Simulation summary

With HSE06 hybrid DFT, we obtain for AlSb (aluminum antimonide) in P6_3/mmc (+1% biaxial strain in the (0001) plane) a density of states within about 0.2 eV of the Fermi level of 0.277 states/eV per atom, a mean Fermi velocity of 8.850 10⁵ m/s and a mean in-plane stress, positive in tension of 1.037 GPa.
With vdW-DF3-opt2, we obtain for MgS2 in Pa-3 (-1% biaxial strain in the (001) plane) an energy relative to the unstrained cell of 1.662 meV/atom and a mean in-plane stress, positive in tension of -1.434 GPa.
Calculations on ordered Rb0.5Na0.5InSi in P4mm with optB86b-vdW yield a density of states within about 0.2 eV of the Fermi level of 0.187 states/eV per atom.
With r2SCAN meta-GGA, we obtain for TaPt6Si4 in P-6m2 a volume of 15.1 Å³ per atom.
Calculations on LaAuS2 in Pmma with DFT (PBEsol) yield a theoretical band gap of 0.00 eV.
Calculations on CaZrN2 in R-3m (at 8 GPa) with WC yield a theoretical band gap of 0.27 eV.
With WC, we obtain for Hg3Te2F2 in I2_13 (remark: doubtful: it includes the strain energy of another functional's geometry) a formation energy of -0.71 eV per atom.
Calculations on BeCd2ZnTe4 in R3m with r2SCAN meta-GGA yield a density of 5.539 g/cm³, a mean distance to the nearest neighbour of 2.645 Å, a lattice constant a of 4.388 Å, a lattice constant c of 43.67 Å and a mean distance from the Be site to its 4 nearest neighbours of 2.579 Å.